Crystal; Space group; System; Method; Result
Lu2SiSe; R-3m; -; PBEsol; "direction-averaged ρλ 34.51 10⁻¹⁶ Ω m²; ρλ perpendicular to the c-axis 30.20 10⁻¹⁶ Ω m²; ν_H 0.246; isotropic aggregate V_P 3.966 km s⁻¹; shear sound speed (polycrystalline) 2.301 km s⁻¹; Debye temperature from elastic constants 271.1 K"
CaScZn4; Pmmm; +2% (001) biaxial strain; TM; volume 19 Å3/atom